Simulation summary

Formula & Space group & System & Method & Result \\
\hline
Cr1 Ta7 & Cmmm, orthorhombic & - & MS1 & density of states within about 0.2 eV of the Fermi level 1.227 states/eV per atom \\
C1 Ge4 Sn3 & P3m1, trigonal & at 1.5 GPa & GGA-PBEsol & density of states within about 0.2 eV of the Fermi level 0.132 states/eV per atom \\
Al3 Pt1 & P$\bar{3}$m1, trigonal & - & revTPSS & density of states within about 0.2 eV of the Fermi level 0.354 states/eV per atom; mean Fermi velocity 7.183 10⁵ m/s \\
Mo6 Nb1 Ta1 & P4/mmm, tetragonal & +1% biaxial strain in the (100) plane & GGA-PBEsol & density of states within about 0.2 eV of the Fermi level 0.484 states/eV per atom; energy relative to the unstrained cell 3.853 meV/atom; mean in-plane stress, positive in tension 3.992 GPa \\
Ag1 Cu1 Li1 & Imm2, orthorhombic & - & DFT-LDA & density of states within about 0.2 eV of the Fermi level 0.260 states/eV per atom \\
As1 Ca1 Ni4 P2 & P4/mmm, tetragonal & - & GGA-PBEsol & density of states within about 0.2 eV of the Fermi level 0.616 states/eV per atom; shear modulus (Hill average) 64.45 GPa; Young's modulus (Hill average) 168.3 GPa; elastic constant C11 246.8 GPa; elastic constant C12 75.45 GPa; elastic constant C13 105.9 GPa \\
Ba1 Cu2 Sn1 & R$\bar{3}$m, rhombohedral & on the lattice of BaAu2Sn & HSE & density of states within about 0.2 eV of the Fermi level 0.221 states/eV per atom; mean Fermi velocity 8.011 10⁵ m/s \\
Mo2CSi & P63/mmc & - & HSE & density of states within about 0.2 eV of the Fermi level 0.449 states/eV per atom \\
C1 Hf1 Sc2 Sn1 & P4/mmm, tetragonal & - & OFR2 & density of states within about 0.2 eV of the Fermi level 0.522 states/eV per atom \\
L10 VIr & - & +5.4% shear strain between [110] and [001] & DFT-LDA & density of states within about 0.2 eV of the Fermi level 1.110 states/eV per atom; mean Fermi velocity 4.336 10⁵ m/s \\
Bi2 Ni1 & C2/m, monoclinic & at 1.5 GPa & HSE & density of states within about 0.2 eV of the Fermi level 0.360 states/eV per atom \\
Ca2 In1 Sn1 & P4/mmm, tetragonal & - & HSE12s & density of states within about 0.2 eV of the Fermi level 0.322 states/eV per atom \\
Al1 La3 O1 & Pm$\bar{3}$m, cubic & +2.25% shear strain between [110] and [001] & r2SCAN+D3(BJ) & density of states within about 0.2 eV of the Fermi level 0.584 states/eV per atom; energy relative to the unstrained cell 1.393 meV/atom; shear stress 0.815 GPa \\
Hf2 N3 Y1 & P$\bar{3}$m1, trigonal & -2% uniaxial strain along [0001] & mBEEF & density of states within about 0.2 eV of the Fermi level 0.239 states/eV per atom; energy relative to the unstrained cell 6.019 meV/atom; uniaxial stress, positive in tension -7.740 GPa \\
TiSb2 & P4/nmm & - & vdW-DF-cx & density of states within about 0.2 eV of the Fermi level 0.538 states/eV per atom \\
Al3 Ru1 Sn2 Zr3 & P$\bar{6}$2m, hexagonal & - & HISS & density of states within about 0.2 eV of the Fermi level 0.386 states/eV per atom \\